[r²SCAN+rVV10] Sr2NpTe4 (Pbam): calculated VBM–CBM gap = 1.0 eV
[r2SCAN meta-GGA] BaAuZnGa2 (I-4m2): Au NQCC (absolute value) = 112 MHz, highest nuclear quadrupole resonance frequency of gold = 55.9 MHz
[r²SCAN + spin-orbit coupling] BaF8Sn2V (P-1, triclinic): magnetocrystalline anisotropy constant = 0.020 MJ/m³, MAE = 0.025 meV per magnetic atom
[r²SCAN+rVV10] C9H6AuClN3PS3 (P-1, triclinic): principal EFG component V_zz at the Au site = -55.7 ×10²¹ V/m², EFG asymmetry (Au) = 0.18, Au NQCC (absolute value) = 737 MHz, highest nuclear quadrupole resonance frequency of gold = 371 MHz